Nb₈Ir (No. 139), (100) slab, d_slab = 14.5 Å by PBEsol → surface energy 3.0 J/m2
AuCu3-type YSn₃ (No. 221), (111) slab, d_slab = 10.7 Å by LDA (remark: doubtful: it includes the strain energy of another functional's geometry) → surface energy 0.6 J/m2
PbClI (No. 129), (100) slab, d_slab = 14.2 Å by mBEEF (remark: doubtful: it includes the strain energy of another functional's geometry) → surface energy -0.1 J/m2
AgBSe₂ (No. 122), (110) slab, d_slab = 6.0 Å by HSE06 → surface energy 0.2 J/m2
La6AlTe2 (P-62m), (10-10) surface, 22.4 Å film by HISS (remark: doubtful: it includes the strain energy of another functional's geometry) → surface energy 0.6 J/m2
HfZrO₄ (No. 141), (110) slab, d_slab = 7.1 Å by r2SCAN → surface energy 1.4 J/m2
Cu₂ZnAl₂ (No. 59), (100) slab, d_slab = 8.1 Å by r2SCAN → surface energy 1.4 J/m2
LaRuSbO6 (P312), (11-20) surface, 5.3 Å film by HSE06 → surface energy 1.2 J/m2
Fe₂NiGa inverse Heusler alloy, (110) slab, d_slab = 4.0 Å by SevenNet-0 (machine-learned potential) → surface energy 1.7 J/m2
PtCu₅Zn₆ (No. 71), (001) slab, d_slab = 17.2 Å by PBEsol → surface energy 1.6 J/m2
PtPd₃ (No. 187), (112̄0) slab, d_slab = 5.5 Å by HSEsol (remark: doubtful: it includes the strain energy of another functional's geometry) → surface energy 1.9 J/m2
Ca₅Se₄Te (No. 87), (001) slab, d_slab = 11.9 Å by PBEsol → surface energy 0.4 J/m2